DFT results

tetragonal BiOI (space group P4/nmm, tetragonal) / r2SCAN with spin–orbit coupling / spin splitting ΔEVB: 0.00 meV / linear spin-splitting coefficient for holes: 0.00 eV Å / SOC-induced conduction-band spin splitting: 0.00 meV / spin-splitting parameter α of the conduction band: 0.00 eV Å
triclinic C8H8N2S (space group P-1, triclinic) / r2SCAN with spin–orbit coupling / spin splitting ΔEVB: 0.00 meV / linear spin-splitting coefficient for holes: 0.00 eV Å / SOC-induced conduction-band spin splitting: 0.00 meV / spin-splitting parameter α of the conduction band: 0.00 eV Å
triclinic C12H16N2O4 (space group P-1, triclinic) / r2SCAN with spin–orbit coupling / spin splitting ΔEVB: 0.00 meV / linear spin-splitting coefficient for holes: 0.00 eV Å / SOC-induced conduction-band spin splitting: 0.00 meV / spin-splitting parameter α of the conduction band: 0.00 eV Å
Ba7Pt(BO3)6 (space group R-3) / r2SCAN with spin–orbit coupling / spin splitting ΔEVB: 0.00 meV / linear spin-splitting coefficient for holes: 0.00 eV Å / SOC-induced conduction-band spin splitting: 0.00 meV / spin-splitting parameter α of the conduction band: 0.00 eV Å
trigonal KGaZrBr6 (space group P-31c, trigonal) / r2SCAN with spin–orbit coupling / spin splitting ΔEVB: 0.00 meV / linear spin-splitting coefficient for holes: 0.00 eV Å / SOC-induced conduction-band spin splitting: 0.00 meV / spin-splitting parameter α of the conduction band: 0.00 eV Å
trigonal CsNaAsH (space group P3m1, trigonal) / r2SCAN with spin–orbit coupling / spin splitting ΔEVB: 0.00 meV / SOC-induced conduction-band spin splitting: 0.00 meV / spin-splitting parameter α of the conduction band: 0.13 eV Å
monoclinic C12H10O12Pb3 (space group C2/c, monoclinic) / r2SCAN with spin–orbit coupling / spin splitting ΔEVB: 0.00 meV / linear spin-splitting coefficient for holes: 0.00 eV Å / SOC-induced conduction-band spin splitting: 0.00 meV / spin-splitting parameter α of the conduction band: 0.00 eV Å
trigonal Na2Li2OsO6 (space group P-31m, trigonal) / r2SCAN with spin–orbit coupling / spin splitting ΔEVB: 0.00 meV / linear spin-splitting coefficient for holes: 0.00 eV Å / SOC-induced conduction-band spin splitting: 0.00 meV / spin-splitting parameter α of the conduction band: 0.00 eV Å
tetragonal Na2TiSi4O11 (space group I4/m, tetragonal) / r2SCAN with spin–orbit coupling / spin splitting ΔEVB: 0.00 meV / linear spin-splitting coefficient for holes: 0.00 eV Å / SOC-induced conduction-band spin splitting: 0.00 meV / spin-splitting parameter α of the conduction band: 0.00 eV Å
orthorhombic CaPdO3 (space group Imma, orthorhombic) / r2SCAN with spin–orbit coupling / spin splitting ΔEVB: 0.00 meV / linear spin-splitting coefficient for holes: 0.00 eV Å / SOC-induced conduction-band spin splitting: 0.00 meV / spin-splitting parameter α of the conduction band: 0.00 eV Å
orthorhombic RbLiHfSe3 (space group Cmcm, orthorhombic) / r2SCAN with spin–orbit coupling / spin splitting ΔEVB: 0.00 meV / linear spin-splitting coefficient for holes: 0.00 eV Å / SOC-induced conduction-band spin splitting: 0.00 meV / spin-splitting parameter α of the conduction band: 0.00 eV Å
K4NaCl5 (space group R-3m) / r2SCAN with spin–orbit coupling / spin splitting ΔEVB: 0.00 meV / linear spin-splitting coefficient for holes: 0.00 eV Å / SOC-induced conduction-band spin splitting: 0.00 meV / spin-splitting parameter α of the conduction band: 0.00 eV Å
trigonal CaAgScCl6 (space group P-31c, trigonal) / r2SCAN with spin–orbit coupling / spin splitting ΔEVB: 0.00 meV / linear spin-splitting coefficient for holes: 0.00 eV Å / SOC-induced conduction-band spin splitting: 0.00 meV / spin-splitting parameter α of the conduction band: 0.00 eV Å
triclinic As2Se2Cl (space group P-1, triclinic) / r2SCAN with spin–orbit coupling / spin splitting ΔEVB: 0.00 meV / linear spin-splitting coefficient for holes: 0.00 eV Å / SOC-induced conduction-band spin splitting: 0.00 meV / spin-splitting parameter α of the conduction band: 0.00 eV Å
hexagonal BiTeCl (space group P63mc, hexagonal) / r2SCAN with spin–orbit coupling / spin splitting ΔEVB: 160 meV / SOC-induced conduction-band spin splitting: 100 meV / spin-splitting parameter α of the conduction band: 1.8 eV Å
C8H28Cu2N12O6S6 (space group P-1) / r2SCAN with spin–orbit coupling / spin splitting ΔEVB: 0.00 meV / linear spin-splitting coefficient for holes: 0.00 eV Å / SOC-induced conduction-band spin splitting: 0.00 meV / spin-splitting parameter α of the conduction band: 0.00 eV Å